DFT results

tetragonal Cd$_3$STe$_2$ (I$\bar{4}$m2), (100) surface, film 4.5 angstroms in thickness by HSE06@PBE → calculated band-gap energy 2.32 eV